Computed values

At the LDA level, Si7Sb (No. 38) (intermediate pair configuration) shows a pair binding energy (negative = bound) of 0.218 eV.

According to PBEsol, the (100) surface of In2Te5 (I4/m) (12.0 Å film) has a mean nearest-neighbour distance of 2.807 Å, a vertical distance between the film's topmost and bottommost nuclei of 11.01 Å and a minimum interatomic distance of 2.751 Å.

According to HSE06@PBE, the (001) face of magnesium oxide (MgO) (No. 225) (slab thickness = 6.2 Å) has a calculated E_gap of 5.11 eV. As measured, bulk MgO (rock salt, Fm-3m) has a band gap of 7.7 eV.

At the revPBE level, the (010) face of CoFe intermetallic (No. 67) (slab thickness = 6.0 Å) (remark: doubtful: it includes the strain energy of another functional's geometry) shows a surface formation energy of 2.35 J/m2.

According to PET-OMat-S (machine-learned potential), Na3SbSe2S2 (No. 42) has an average volume per atom of 25.8 Å3/atom.

According to rVV10, a neutral vacancy on the Ge sublattice (VGe) (site 2 of 2) in ScGe2SbTe5 (No. 156) (36-atom host supercell, chemical potentials taken from the elemental phases) (remark: doubtful: it includes the strain energy of another functional's geometry) has an E_form of 0.40 eV.

At the PBEsol level, a neutral vacancy (VAu) in hcp Au (No. 194) (supercell of 36 atoms) shows a DOS near EF (about ±0.4 eV) of 0.251 states/eV per atom.

According to SevenNet-l3i5 (machine-learned potential), TiVC2 (R-3m) has a formation energy per atom of -0.70 eV/atom.

At the WC level, the (110) face of ruthenium zinc silicide (Ru2ZnSi) (No. 123) (slab thickness = 4.1 Å) shows a DOS near EF (about ±0.2 eV) of 1.361 states/eV per atom.

At the PET-OMat-S (machine-learned potential) level, the (100) surface of Ga2AlPAs2 (I-4m2) (5.9 Å film) shows a surface formation energy of 0.70 J/m2.

At the PBEsol level, calcium magnesium sulfide (CaMgS2) (No. 166) shows a cell parameter a of 3.828 Å and a unit-cell parameter c of 18.71 Å.

According to PET-OMAD-S (machine-learned potential), a neutral vacancy on the Te sublattice (VTe) (site 1 of 3) in ordered ZrSe0.5Te1.5 (No. 156) (24-atom host supercell, chemical potentials taken from the elemental phases) (remark: doubtful: it includes the strain energy of another functional's geometry) has an E_form of 1.83 eV.

At the vdW-DF-cx level, TaNb2V3N6 (P31m) (remark: doubtful: it includes the strain energy of another functional's geometry) shows a formation energy per atom of -0.95 eV/atom.

According to MACE-MPA-0+D3(BJ) (machine-learned potential), a neutral O vacancy (site 4 of 5) in AlPb2TaO6 (Pmm2) (40-atom cell, from the pure elements) has an E_form of 5.47 eV.

According to PBEsol, In2Al3As5 (Imm2) has a longitudinal sound velocity vl (polycrystalline) of 4.907 km/s, a transverse acoustic velocity vT in polycrystalline form of 2.720 km/s and an elastic Debye temperature θD of 309.0 K.

At the LDA level, I substituting for Te (ITe) (next to 6 Ge) in Ge2SbAlTe5 (No. 156) (1 out of 20) (remark: doubtful: it includes the strain energy of another functional's geometry) shows a substitution energy E_sub of -0.52 eV.